Computed values

formula	space group	functional	remark	net magnetic moment [μB per atom]
α-LiBO2	-	r2SCAN	-	0.00
Ca8Gd15AuO32	Cm, #8	r2SCAN	the magnetic order is undecided	0.84
TiNb13ReB30	P-6m2, #187	r2SCAN	-	0.00
Ag2ZnCl4	Fd-3m, #227	r2SCAN	-	0.00
Sr3MnTi4O12	P42/nmc, #137	r2SCAN+U	the magnetic order is undecided	0.25
TiGe2O6	Pmn21, #31	r2SCAN	-	0.00
LiLa3Ta2O8F4	I41/a, #88	r2SCAN	-	0.00
CaH3IO6	R3	r2SCAN+rVV10	-	0.00
LiCd2InS4	P2/m, #10	r2SCAN	-	0.00
pirquitasite (Ag2ZnSnS4)	I-4, #82	r2SCAN	-	0.00
TiCrC2	R-3m, #166	r2SCAN	the magnetic order is undecided	0.45
ordered inverse spinel MgIn2O4	P4122, #91	r2SCAN	-	0.00
PbSnO4	Pbcn, #60	r2SCAN	-	0.00
ThAuH	Cmcm, #63	r2SCAN	-	0.00
MgZn7Ge4O16	P2/m, #10	r2SCAN	-	0.00
HgZnBeTe3	Imm2, #44	r2SCAN+rVV10	-	0.00